## Dy2S5Zr (No. 62)
DFT (r2SCAN) results
volume: 20 Å³ per atom

## Al2Sb4Sr3 (No. 15)
r2SCAN+rVV10 results
volume: 32 Å³ per atom

## Br8CsPa2 (No. 2)
r2SCAN+rVV10 results
volume: 40 Å³ per atom

## Ba2La2CoW2O12 (R-3m)
r2SCAN+U results
volume: 13 Å³ per atom

## Ba2Zn3 (No. 166)
DFT (r2SCAN) results
volume: 33 Å³ per atom

## EuO8P2Rh (No. 12)
DFT (r2SCAN) results
volume: 12 Å³ per atom

## AgCaRh (No. 74)
DFT (r2SCAN) results
volume: 19 Å³ per atom

## FeGeSc2Si (No. 12)
DFT (r2SCAN) results
volume: 17 Å³ per atom

## OsV2W (No. 225)
DFT (r2SCAN) results
volume: 14 Å³ per atom

## EuF6Fr2Na (No. 225)
DFT (r2SCAN) results
volume: 20 Å³ per atom

## Br8InK3Tl4 (No. 166)
r2SCAN+rVV10 results
volume: 36 Å³ per atom

## AsBrGd2I (No. 156)
r2SCAN+rVV10 results
volume: 30 Å³ per atom

## C7H4O3S (No. 14)
r2SCAN+rVV10 results
volume: 11 Å³ per atom

## MgNi6Y12 (No. 204)
DFT (r2SCAN) results
volume: 25 Å³ per atom

## CaScMgPt2 (I-4m2)
DFT (r2SCAN) results
volume: 21 Å³ per atom

## BaMg2Si (No. 129)
DFT (r2SCAN) results
volume: 28 Å³ per atom

## Ca3P6UZr2 (No. 12)
DFT (r2SCAN) results
volume: 22 Å³ per atom

## Ba2Au2Zn15 (R-3m)
DFT (r2SCAN) results
volume: 18 Å³ per atom

## Cs4NpO5 (No. 79)
r2SCAN+rVV10 results
volume: 23 Å³ per atom

## PuOSe (P4/nmm)
DFT (r2SCAN) results
volume: 18 Å³ per atom

## Ca5Pd2Pt (No. 140)
DFT (r2SCAN) results
volume: 26 Å³ per atom

## C38H22Br2N2O6Zn (No. 2)
r2SCAN+rVV10 results
volume: 10 Å³ per atom

## Sr2TiRuO6 (I4/m)
DFT (r2SCAN) results
volume: 12 Å³ per atom

## Li3NaNiO6Te (No. 5)
r2SCAN+U results
volume: 10 Å³ per atom